Computed values

Crystal; Theory; Remark; Rate per path of descending the step by a hop (25 °C) [s⁻¹]; Rate per path of descending the step by a hop (100 °C) [s⁻¹]; Rate per path of descending the step by a hop (250 °C) [s⁻¹]; Rate per path of descending the step by a hop (400 °C) [s⁻¹]
isolated Fe adatom at the B-type step (triangular microfacet) on Cu(111); transition-state theory on r2SCAN+rVV10; this method missed its lab check on barriers; 8.7; 1800; 750000; 2.2e+07
W monomer at a close-packed step on Ta(110); transition-state theory on PBEsol; the same calculation in r2SCAN+rVV10 missed its lab check on barriers; 2.6e-30; 7.1e-22; 2.9e-12; 6.1e-07
Pt monomer at a close-packed step on Ag(100); transition-state theory on r2SCAN+rVV10; "this method missed its lab check on barriers; the adatom is metastable, as it's lower once it enters or rearranges the surface"; 3.4e-14; 5.3e-09; 0.0044; 8.4
isolated Al adatom at the A-type step (square microfacet) of Re(0001); transition-state theory on RPBE with r2SCAN+rVV10's prefactor; the same calculation in r2SCAN+rVV10 missed its lab check on barriers; 2.3e+07; 2.5e+08; 3.9e+09; 1.8e+10
single Hf adatom at a close-packed step of fcc Co(100); transition-state theory on RPBE; "the same calculation in r2SCAN+rVV10 missed its lab check on barriers; the adatom is metastable, as it's lower once it enters or rearranges the surface"; 5.6e-08; 0.00045; 13; 3700
isolated Ru adatom at the A-type step (square microfacet) of Pd(111); transition-state theory on RPBE with PBEsol's prefactor; "the same calculation in r2SCAN+rVV10 missed its lab check on barriers; the adatom is metastable, as it's lower once it enters or rearranges the surface; the slab's magnetism may be an artefact"; 26; 4100; 1.3e+06; 3.3e+07
single Ru adatom at a square-microfacet (A-type) step on Ru(0001) with Mn occupying every third site along its edge; transition-state theory on r2SCAN+rVV10 with PBEsol's prefactor; "this method missed its lab check on barriers; the added element's arrangement is assumed"; 0.0021; 2.2; 6100; 500000
isolated Sn adatom at the A-type step (square microfacet) of Zn(0001); transition-state theory on PBEsol with r2SCAN+rVV10's prefactor; the same calculation in r2SCAN+rVV10 missed its lab check on barriers; 440; 38000; 6.2e+06; 1e+08
Mg monomer at a close-packed step on Nb(110); transition-state theory on PBEsol; the same calculation in r2SCAN+rVV10 missed its lab check on barriers; 5500; 310000; 3e+07; 3.9e+08
isolated Mn adatom at the A-type step (square microfacet) of Al(111); transition-state theory on PBEsol with r2SCAN+rVV10's prefactor; "the same calculation in r2SCAN+rVV10 missed its lab check on barriers; the adatom is metastable, as it's lower once it enters or rearranges the surface"; 9700; 480000; 4.1e+07; 4.8e+08
isolated Sn adatom at the B-type step (triangular microfacet) on Hf(0001); transition-state theory on RPBE with PBEsol's prefactor; "the same calculation in r2SCAN+rVV10 missed its lab check on barriers; the program warned about an electronic state"; 0.0019; 1.8; 4300; 330000
a single Cu adatom at a B step (with a triangular microfacet) of Os(0001); transition-state theory on r2SCAN+rVV10; this method missed its lab check on barriers; 19000; 760000; 5.3e+07; 5.5e+08
a single Au adatom at a B step (with a triangular microfacet) of Ti(0001); transition-state theory on r2SCAN+rVV10 with PBEsol's prefactor; this method missed its lab check on barriers; 75; 8800; 2e+06; 4.1e+07
isolated Co adatom at the B-type step (triangular microfacet) on Mg(0001); transition-state theory on RPBE with r2SCAN+rVV10's prefactor; "the same calculation in r2SCAN+rVV10 missed its lab check on barriers; the adatom is metastable, as it's lower once it enters or rearranges the surface"; 290000; 7.3e+06; 2.9e+08; 2.2e+09
Cr monomer at a close-packed step on Pt(100); transition-state theory on PBEsol with r2SCAN+rVV10's prefactor; the same calculation in r2SCAN+rVV10 missed its lab check on barriers; 7.1e-08; 0.00068; 23; 7600